Calculated properties

crystal; symmetry; case; expt.; method; result
TlInS; Cmcm, orthorhombic; ε_biax = -2.4% in the (001) plane; -; optB88-vdW; D(E) averaged from about 0.2 eV below to about 0.2 eV above EF 0.188 states/eV per atom
La3TlC; Pm-3m, cubic; -; -; WC; D(E) averaged from about 0.2 eV below to about 0.2 eV above EF 0.716 states/eV per atom
Heusler MnPd2In; -; -; ordered moment 4.3 μB (cubic, for Mn, 4.2 K); rVV10+SOC; "D(E) averaged from about 0.2 eV below to about 0.2 eV above EF 0.497 states/eV per atom; max. atomic spin moment ms 3.815 μ_B; maximum on-site orbital magnetic moment (absolute value) 0.016 μ_B"
MoPt4; I4/m; +0.5% biaxial strain in the (001) plane; -; DFT-PBEsol; "D(E) averaged from about 0.2 eV below to about 0.2 eV above EF 0.907 states/eV per atom; ΔE vs. the undeformed cell 0.912 meV atom⁻¹; average of the two in-plane principal stresses (tension taken as positive) 1.963 GPa"
Au2CuAl; P4/mmm; on the lattice of Pt2CuAl; -; AM05; "D(E) averaged from about 0.2 eV below to about 0.2 eV above EF 0.279 states/eV per atom; average Fermi velocity 10.91 10⁵ m/s"
YZrO2; P4/mmm; -; -; OFR2; "D(E) averaged from about 0.2 eV below to about 0.2 eV above EF 0.436 states/eV per atom; average Fermi velocity 6.296 10⁵ m/s"
Pt2AgZn; P4/mmm; at 6 GPa; -; LDA (VWN); D(E) averaged from about 0.2 eV below to about 0.2 eV above EF 0.325 states/eV per atom
Heusler Cu2ZnAl; -; -; -; DFT (LDA); "D(E) averaged from about 0.2 eV below to about 0.2 eV above EF 0.171 states/eV per atom; average Fermi velocity 14.15 10⁵ m/s"
Ta6GaSb; Pm-3, cubic; -; -; HISS; D(E) averaged from about 0.2 eV below to about 0.2 eV above EF 0.750 states/eV per atom
V3Ni2; I4/mmm, tetragonal; [001] axis strained uniaxially by +2%; -; vdW-DF3-opt1; "D(E) averaged from about 0.2 eV below to about 0.2 eV above EF 0.905 states/eV per atom; ΔE vs. the undeformed cell 4.383 meV atom⁻¹; σ_uniaxial (tensile > 0) 6.033 GPa"
InCuSn; F-43m, cubic; -; -; LDA (VWN); "D(E) averaged from about 0.2 eV below to about 0.2 eV above EF 0.376 states/eV per atom; average Fermi velocity 11.69 10⁵ m/s"
MgCdSe2; P4/mmm, tetragonal; -; -; DFT-PBEsol; "D(E) averaged from about 0.2 eV below to about 0.2 eV above EF 0.160 states/eV per atom; average Fermi velocity 3.373 10⁵ m/s"